Within DD-PBE0 on HSE06 geometries, Ti_Al-Be_Al in wurtzite aluminum nitride [P6_3mc, #186] (charge -1, spin 1/2, about Cs symmetry, nucleus: Al with 4 N at 1.87 to 1.92 Å, 3.26 Å from the atom with the most spin, mean of 2 alike) (remark: the sign means little, as η is near 1) is found to have a quadrupole coupling eQVzz/h of ²⁷Al of 3.23 MHz.

Pb on Al's site in α-Al2O3 [R-3c] (charge 0, spin 1/2, about C3 symmetry, nucleus: Al with 6 O at 1.83 to 2.01 Å, 3.37 Å from the atom with the most spin, mean of 3 alike) was studied in PBEsol on HSE06 geometries, where its quadrupole coupling eQVzz/h of ²⁷Al equals -5.99 MHz and its net spin on the atom (in its Voronoi cell) equals 0.000 electrons.